First-principles data

Q: What does r2SCAN+rVV10 give for Tl2PbCeI8 (P2/m)?
A: The mean Bader atomic volume of thallium is 32.9 Å³, the mean Bader atomic volume of lead is 27.1 Å³, the mean Bader atomic volume of cerium is 20.6 Å³ and the mean Bader atomic volume of iodine is 52.4 Å³.

Q: What does r2SCAN+rVV10 give for RbRaVS4 (P21/m)?
A: The me* is 2.60 mₑ.

Task: estimate the r2SCAN meta-GGA result for cubic Y12Pd6Bi (Im-3).
Answer: C_abs/V of a small sphere in water (400–700 nm) 19 μm²/μm³ and C_abs/V of a small sphere in water (700–1350 nm) 5.3 μm²/μm³

Task: estimate the r2SCAN meta-GGA result for tetragonal LaGdZn2As2O2 (P4mm).
Answer: per-atom electron population of the occupied As(4p) states 4.4, centroid of the occupied As 4p PDOS (E_VBM = 0) -2.62 eV, per-atom electron population of the occupied O(2p) states 4.7 and centroid of the occupied O 2p PDOS (E_VBM = 0) -3.99 eV